Calculated properties

* monoclinic LaPtGe$_3$(110) slab (P2/m), 12.0 Å film: rev-vdW-DF2 (remark: doubtful: it includes the strain energy of another functional's geometry) surface energy per unit area 1.06 J/m^2
* SrRuIrGa2 (I-4m2), (100) surface, 10.6 Å film: MS1 (remark: doubtful: it includes the strain energy of another functional's geometry) surface energy per unit area 1.52 J/m^2
* Pt3NiAl5 (P3m1), (11-20) surface, 4.1 Å film: HSE06 (remark: doubtful: it includes the strain energy of another functional's geometry) surface energy per unit area 1.38 J/m^2
* RuWO5 (Amm2), (110) surface, 5.4 Å film: PET-MAD-S 1.6 (machine-learned potential) surface energy per unit area 0.57 J/m^2